First-principles data

Compound; Symmetry; System; Functional; Cleaving energy [J/m^2]
MgPSe3; R-3; freestanding sheet, thickness of 3 layers; rVV10; 0.34
Pd5BiSe2; I4/mmm; sheet, 1 layer; r2SCAN+D3(BJ); 0.67
ZrSnS4; Pmc2_1; freestanding sheet, thickness of 2 layers; r2SCAN+D3(BJ); 0.32
CoTeI; C2/m; sheet, 1 layer; DFT-LDA; 0.21
WVS4; Cm; freestanding sheet, thickness of 2 layers; rev-vdW-DF2; 0.44
PtNb2S6; C2/m; sheet, 1 layer; rev-vdW-DF2; 0.38
TaMnTe2; P2_1/c; freestanding sheet, 1 layer thick; rVV10; 0.47
Sn2SSe; Pmc21; sheet, 1 layer; r2SCAN+rVV10; 0.51
W4MoS7Se3; Cm; sheet, 2 layers; PET-OMat-S+D3(BJ) (machine-learned potential); 0.54
TlCl2Br; Cm; freestanding sheet, 1 layer thick; rVV10; 0.22
CaC12; P6/mmm; freestanding sheet, thickness of 2 layers; rev-vdW-DF2; 0.49
SnPtO4; C2/m; freestanding sheet, thickness of 2 layers; SevenNet-l3i5+D3(BJ) (machine-learned potential); 0.42
WMoS2Te2; Pm; freestanding sheet, 1 layer thick; r2SCAN+D3(BJ); 0.53
CrPd2O6; C2/m; freestanding sheet, thickness of 2 layers; r2SCAN+rVV10; 0.42
SnPtS2Se2; Cm; freestanding sheet, thickness of 2 layers; rVV10; 0.43
Mo3VSe7Te; Cm; freestanding sheet, 1 layer thick; r2SCAN+D3(BJ)-ATM; 0.36
SnZnSSe; R3m; sheet, 1 layer; DFT-LDA; 0.36
Tl2O2ClBr; Pmm2; freestanding sheet, 1 layer thick; SevenNet-0+D3(BJ) (machine-learned potential); 0.22
MgI2; P3m1; freestanding sheet, thickness of 4 layers; rVV10; 0.27
MgPb2I6; C2/m; freestanding sheet, thickness of 2 layers; HSE06+D3; 0.12
NbNiTe5; Cmcm; freestanding sheet, 1 layer thick; rVV10; 0.46
TiCl3; C2/c; freestanding sheet, 1 layer thick; r2SCAN+D3(BJ); 0.20
Pb5SnSe6; Amm2; freestanding sheet, thickness of 2 layers; r2SCAN+rVV10; 0.49
Bi2Sb2STe5; P2/m; freestanding sheet, thickness of 2 layers; HSE06+D3; 0.26